According to r2SCAN meta-GGA, BaGd2CuO5 [Pnma] has a pressure coefficient of the band gap dE_g/dP of 6.8 meV/GPa, a calculated band gap volume deformation potential of -0.85 eV, a calculated logarithmic volume derivative of the minimum direct bandgap of 0.51 eV, a fractional change in magnetic moment per fractional change in volume of 0.03 and a bulk modulus of 125 GPa. According to r2SCAN meta-GGA, monoclinic B4BaO12Sb2 [C2/c, monoclinic] has a pressure coefficient of the band gap dE_g/dP of 86.2 meV/GPa, a calculated band gap volume deformation potential of -6.85 eV, a calculated logarithmic volume derivative of the minimum direct bandgap of -7.06 eV and a bulk modulus of 79.5 GPa. According to r2SCAN meta-GGA, monoclinic BaGeHfO5 [C2/c, monoclinic] has a pressure coefficient of the band gap dE_g/dP of 35.6 meV/GPa, a calculated band gap volume deformation potential of -4.01 eV, a calculated logarithmic volume derivative of the minimum direct bandgap of -3.36 eV and a bulk modulus of 113 GPa. At the r2SCAN meta-GGA level, monoclinic GeLu2O5 [P21/c, monoclinic] shows a pressure coefficient of the band gap dE_g/dP of 16.9 meV/GPa, a calculated band gap volume deformation potential of -2.13 eV, a calculated logarithmic volume derivative of the minimum direct bandgap of -1.87 eV and a bulk modulus of 126 GPa.